First-principles data

| formula | symmetry | method | result |
|---|---|---|---|
| InGa2AlP4 | Pm | PET-OMAD-S (machine-learned potential) | volume 21.5 Å³ per atom |
| CoNiCu | P3m1 | GGA-PBE | density of states within about 0.4 eV of the Fermi level 1.097 states/eV per atom; spin polarisation near the Fermi level -65.83 %; largest spin moment on one atom 1.668 μB |